First-principles data

1. amorphous In-Ga-Zn oxide (In:Ga:Zn = 1:4:1), In atom (neighbours O at 2.10, 2.15, 2.21 and 2.58 Å; nearest metal Ga at 2.98 Å; 3.49 Å from the defect) with the most spin in its sphere at an O vacancy holding one H (charge 0; as H on metal; the missing O was bonded to 3 Ga and 1 Zn; nearest metals Ga at 1.7 Å, Ga at 1.9 Å, Ga at 2.5 Å, Zn at 2.7 Å and Ga at 3.6 Å): HSE06 on r²SCAN geometries (remark: not checked against measurements; a learned potential made the glass; it may ionize in a larger cell; this method's Ga and In couplings were 30 to 70% too small in two measured radicals; the isotropic part lacks core polarization; this form is never the stable one in HSE06) isotropic hyperfine constant A_iso of ¹¹⁵In 6739 MHz, smallest-magnitude eigenvalue of the In-115 hyperfine matrix 6666 MHz, ¹¹⁵In hyperfine coupling tensor principal component (intermediate in magnitude) 6675 MHz, largest-magnitude principal value of the ¹¹⁵In hyperfine tensor 6876 MHz